DFT (PBEsol) run on ScAlO3 (space group R-3), at 4.5 GPa finished: lattice constant a = 5.006 Å, lattice constant c = 13.58 Å, density = 4.055 g/cm³, mean distance to the nearest neighbour = 1.908 Å, mean distance from the Sc site to its 6 nearest neighbours = 2.105 Å [measured: ScAlO3 (perovskite, Pnma) at ambient pressure: density 4.28 g/cm³]
DFT (PBE) run on La2FeAlO6 (space group P4/mmm) finished: lattice constant a = 3.818 Å, lattice constant c = 7.712 Å, density = 6.746 g/cm³, mean distance to the nearest neighbour = 2.063 Å, shortest distance from Al to its first shell of neighbours = 1.895 Å, longest distance from Al to its first shell of neighbours = 1.909 Å
DFT (PBEsol) run on CdZnO2 (space group P3m1), -2.25% biaxial strain in the (0001) plane finished: lattice constant a = 3.303 Å, lattice constant c = 5.756 Å, density = 6.404 g/cm³, mean distance to the nearest neighbour = 2.006 Å, shortest distance from O to its first shell of neighbours = 1.928 Å, longest distance from O to its first shell of neighbours = 2.181 Å
rev-vdW-DF2 run on Ga3AlN3Sb (space group P3m1), +1% biaxial strain in the (0001) plane finished: lattice constant a = 3.199 Å, lattice constant c = 13.91 Å, density = 5.386 g/cm³, mean distance to the nearest neighbour = 2.045 Å, shortest distance from Al to its first shell of neighbours = 1.900 Å, longest distance from Al to its first shell of neighbours = 1.931 Å
DFT (PBE) run on In2AlP3 (space group P3m1), +1.6% uniaxial strain along [0001] finished: lattice constant a = 4.086 Å, lattice constant c = 10.22 Å, density = 3.929 g/cm³, mean distance to the nearest neighbour = 2.482 Å, shortest distance from In to its first shell of neighbours = 2.544 Å, longest distance from In to its first shell of neighbours = 2.605 Å
DFT (PBEsol) run on Ni2SeTe, sheet finished: lattice constant a = 3.741 Å, mean distance to the nearest neighbour = 2.337 Å, height between the outermost atoms = 3.428 Å
DFT (PBEsol) run on GeSb2SeTe3, sheet finished: lattice constant a = 4.137 Å, mean distance to the nearest neighbour = 2.895 Å, height between the outermost atoms = 10.65 Å
DFT (PBEsol) run on TaWCo6 (space group P-6m2) finished: lattice constant a = 5.080 Å, lattice constant c = 4.078 Å, density = 13.09 g/cm³, mean distance to the nearest neighbour = 2.461 Å, shortest distance from Co to its first shell of neighbours = 2.409 Å, longest distance from Co to its first shell of neighbours = 2.671 Å
DFT (PBE) run on pyrochlore In2Ge2O7 finished: lattice constant a = 9.864 Å, density = 6.739 g/cm³, mean distance to the nearest neighbour = 1.973 Å, shortest distance from Ge to its first shell of neighbours = 1.912 Å, longest distance from Ge to its first shell of neighbours = 1.912 Å
DFT (PBEsol) run on CdCl2, sheet finished: lattice constant a = 3.805 Å, mean distance to the nearest neighbour = 2.623 Å, height between the outermost atoms = 2.868 Å, shortest distance from Cl to its first shell of neighbours = 2.623 Å, longest distance from Cl to its first shell of neighbours = 2.623 Å
DFT (PBEsol) run on MnNb2O6 (space group P42/mnm), +1.6% uniaxial strain along [110] finished: lattice constant a = 4.778 Å, lattice constant c = 9.153 Å, density = 5.352 g/cm³, mean distance to the nearest neighbour = 2.002 Å, shortest distance from O to its first shell of neighbours = 1.984 Å, longest distance from O to its first shell of neighbours = 2.143 Å [measured: unstrained MnNb2O6 (columbite, Pbcn): density 5.316 g/cm³ (X-ray density)]
DFT (PBE) run on Cs2HF (space group R-3m), +2.4% uniaxial strain along [0001] finished: lattice constant a = 4.391 Å, lattice constant c = 22.29 Å, density = 3.826 g/cm³, mean distance to the nearest neighbour = 3.119 Å, shortest distance from F to its first shell of neighbours = 3.094 Å, longest distance from F to its first shell of neighbours = 3.094 Å
r2SCAN meta-GGA run on WCS (space group C2/m), at 2.5 GPa finished: lattice constant a = 8.311 Å, lattice constant b = 3.083 Å, lattice constant c = 6.505 Å, density = 10.73 g/cm³, mean distance to the nearest neighbour = 2.066 Å, shortest distance from W to its first shell of neighbours = 2.183 Å
PBE+D3(BJ) run on ScInCS (space group P3m1) finished: lattice constant a = 3.836 Å, lattice constant c = 6.420 Å, density = 4.138 g/cm³, mean distance to the nearest neighbour = 2.213 Å
DFT (PBE) run on GaAlN2 (space group P3m1) finished: lattice constant a = 3.173 Å, lattice constant c = 20.54 Å, density = 4.625 g/cm³, mean distance to the nearest neighbour = 1.926 Å, shortest distance from Al to its first shell of neighbours = 1.908 Å, longest distance from Al to its first shell of neighbours = 1.924 Å
DFT (PBEsol) run on ZrTa6C7 (space group R-3m), +2% uniaxial strain along [0001] finished: lattice constant a = 3.144 Å, lattice constant c = 55.30 Å, density = 13.27 g/cm³, mean distance to the nearest neighbour = 2.233 Å, shortest distance from C to its first shell of neighbours = 2.217 Å, longest distance from C to its first shell of neighbours = 2.315 Å